First-principles data

1. trigonal GeSb4S7 in P-3m1, No. 164, neutral S vacancy defect (v_S) (site 1 of 4), 36-atom supercell, referenced to the pure elements: PET-OMat-S (machine-learned potential) (remark: doubtful: it includes the strain energy of another functional's geometry) formation energy E_f 1.11 eV
2. hexagonal Sc3RuRh2Ga3 in P-62m, No. 189, neutral Sc vacancy defect (v_Sc), 27-atom supercell, referenced to the pure elements: PET-OMat-S (machine-learned potential) formation energy E_f 3.06 eV
3. tetragonal ordered In0.4Ga0.4Al0.2As in I-4m2, No. 119, neutral As-on-In antisite defect (As_In), 30-atom supercell, referenced to the pure elements: r²SCAN formation energy E_f 2.11 eV
4. trigonal TiSnPt2S8 in P3m1, No. 156, neutral interstitial Sn (Sn_i), 36-atom supercell, referenced to the pure elements: r2SCAN+rVV10 formation energy E_f 0.55 eV
5. tetragonal Sr2AuZn4Al3 in P-4m2, No. 115, neutral Sr vacancy defect (v_Sr), 40-atom supercell, referenced to the pure elements: GGA-PBEsol formation energy E_f 3.12 eV
6. MgNbPt2 in P4/mmm, neutral Nb-on-Mg antisite, 32-atom cell, from the pure elements: MACE-MPA-0 (machine-learned potential) formation energy E_f 1.38 eV
7. tetragonal CaZn4Ge3 in P4/mmm, No. 123, neutral Ge vacancy defect (v_Ge) (8-fold site), 32-atom supercell, referenced to the pure elements: LDA (remark: doubtful: it includes the strain energy of another functional's geometry) formation energy E_f 0.44 eV
8. hexagonal Ti3InN2 in P6_3/mmc, No. 194, neutral Ti-on-In antisite defect (Ti_In), 48-atom supercell, referenced to the pure elements: GGA-PBEsol formation energy E_f 0.36 eV
9. monoclinic Y3Cu9Al2 in C2/m, No. 12, neutral Y vacancy defect (v_Y) (18-fold site), 28-atom supercell, referenced to the pure elements: HSE (remark: doubtful: it includes the strain energy of another functional's geometry) formation energy E_f 3.30 eV
10. monoclinic Mg3CdZn3O7 in Cm, No. 8, neutral Zn vacancy defect (v_Zn) (site 1 of 3), 28-atom supercell, referenced to the pure elements: r²SCAN formation energy E_f 6.43 eV
11. rhombohedral NaGeCl3 in R3c, No. 161, neutral Na vacancy defect (v_Na), 30-atom supercell, referenced to the pure elements: HSE (remark: doubtful: it includes the strain energy of another functional's geometry) formation energy E_f 4.14 eV
12. Pd15CuIn4 in P4/mmm, neutral In vacancy (site 2 of 2), 40-atom cell, from the pure elements: GGA-PBEsol formation energy E_f 3.58 eV
13. rhombohedral ordered Sc0.2In0.4Ga0.4N in R3m, No. 160, neutral F interstitial (F_i), 30-atom supercell, referenced to the pure elements: r²SCAN formation energy E_f -0.47 eV
14. rhombohedral CaMg3Bi3 in R-3, No. 148, neutral Ca-on-Mg antisite defect (Ca_Mg), 28-atom supercell, referenced to the pure elements: r²SCAN (remark: doubtful: it includes the strain energy of another functional's geometry) formation energy E_f -0.41 eV
15. triclinic Pb3CdSn2S6 in P-1, No. 2, neutral Pb vacancy defect (v_Pb) (site 2 of 2), 36-atom supercell, referenced to the pure elements: HSE (remark: doubtful: it includes the strain energy of another functional's geometry) formation energy E_f 0.89 eV
16. monoclinic ordered Cd0.375Hg0.125Zn0.5S in Pm, No. 6, neutral F interstitial (F_i), 32-atom supercell, referenced to the pure elements: MS0 (remark: doubtful: it includes the strain energy of another functional's geometry) formation energy E_f -1.03 eV
17. hexagonal SrPdAu4 in P-6m2, No. 187, neutral Au vacancy defect (v_Au) (6-fold site), 36-atom supercell, referenced to the pure elements: HSE (remark: doubtful: it includes the strain energy of another functional's geometry) formation energy E_f 0.67 eV
18. triclinic K2FeCuC6N6 in P-1, No. 2, neutral K vacancy defect (v_K), 32-atom supercell, referenced to the pure elements: GGA-PBEsol formation energy E_f 3.88 eV
19. cubic YScAgIn in F-43m, No. 216, neutral Sc vacancy defect (v_Sc), 32-atom supercell, referenced to the pure elements: GGA-PBEsol formation energy E_f 1.95 eV
20. Mg2Rh5CoB2 in P4/mbm, neutral Mg vacancy, 40-atom cell, from the pure elements: r²SCAN formation energy E_f 3.08 eV
21. trigonal MoAs (molybdenum monoarsenide) in P3m1, No. 156, neutral interstitial As (As_i), supercell size: 36 atoms, chemical potential limit: As-rich: optPBE-vdW formation energy E_f 5.19 eV
22. orthorhombic GaAl5N6 in Amm2, No. 38, neutral Ga vacancy defect (v_Ga), 48-atom supercell, referenced to the pure elements: LDA (remark: doubtful: it includes the strain energy of another functional's geometry) formation energy E_f 5.96 eV
23. tetragonal Fe2Co3Pd3 in P-4m2, No. 115, neutral Co vacancy defect (v_Co) (next to 2 Co, 4 Fe and 6 Pd), 32-atom supercell, referenced to the pure elements: PET-OMat-S (machine-learned potential) formation energy E_f 1.25 eV
24. trigonal RbCdInCl6 in P312, No. 149, neutral Cl vacancy defect (v_Cl), 27-atom supercell, referenced to the pure elements: MACE-MPA-0 (machine-learned potential) formation energy E_f 2.40 eV
25. cubic Ca2AuAg in Fm-3m, No. 225, neutral Ag vacancy defect (v_Ag), 32-atom supercell, referenced to the pure elements: MS0 (remark: doubtful: it includes the strain energy of another functional's geometry) formation energy E_f 0.50 eV
26. monoclinic Ca5MnSe6 in C2/m, No. 12, neutral interstitial Se (Se_i), 36-atom supercell, referenced to the pure elements: SevenNet-0 (machine-learned potential) formation energy E_f 1.28 eV
27. monoclinic Sr2Cu2ZrSe5 in C2/m, No. 12, neutral interstitial Se (Se_i), 30-atom supercell, referenced to the pure elements: r2SCAN+SOC (remark: doubtful: it includes the strain energy of another functional's geometry) formation energy E_f 1.63 eV
28. monoclinic Sb2STe2 in Cm, No. 8, neutral Sb vacancy defect (v_Sb) (site 4 of 4), 30-atom supercell, referenced to the pure elements: HSE06+D3(BJ) (remark: doubtful: it includes the strain energy of another functional's geometry) formation energy E_f 2.28 eV
29. cubic Ra2FeTaO6 in Fm-3m, No. 225, neutral Fe vacancy defect (v_Fe), 40-atom supercell, referenced to the pure elements: r2SCAN+rVV10 (remark: not the ground state) formation energy E_f 8.22 eV
30. monoclinic ordered In0.6Ga0.4P0.4As0.6 in Cm, No. 8, neutral In-on-Ga antisite defect (In_Ga) (next to 3 As and 1 P), 30-atom supercell, referenced to the pure elements: MACE-MPA-0 (machine-learned potential) formation energy E_f 0.31 eV
31. hexagonal WNi7 in P-6m2, No. 187, neutral Ni vacancy defect (v_Ni) (site 1 of 3), supercell size: 24 atoms, chemical potential limit: W-rich: GGA-PBEsol formation energy E_f 1.48 eV
32. monoclinic ordered ZrSe1.5Te0.5 in C2/m, No. 12, neutral Se vacancy defect (v_Se) (site 3 of 3), 36-atom supercell, referenced to the pure elements: rVV10 formation energy E_f 2.78 eV